Calculated properties

HfZrO4 in Pc, Ga on Hf's site next to Y on Zr's site, polar orthorhombic phase, Hf and Zr in alternate (001) planes, charge 0, atom: Y with 8 O at 2.17 to 3.00 Å, part of the defect | PBEsol ΔSCF on r2SCAN geometries (remark: such values missed their lab check, which had only other elements) | core-level Y 3d binding-energy shift (relative to Y on Hf's site at charge -1) 0.27 eV